Al2AsSb [R3m, No. 160] (under biaxial strain of +2% in the (11-20) plane) was studied in TPSS, where its E_strain equals 8.018 meV per atom and its avg. in-plane stress (+ = tension) equals 2.403 GPa.
Within PET-OMAD-S+D3(BJ) (machine-learned potential), 2H-SnS2 [P-3m1] (+2% biaxial strain in the (0001) plane) is found to have an E_strain of 7.224 meV per atom and an avg. in-plane stress (+ = tension) of 2.654 GPa.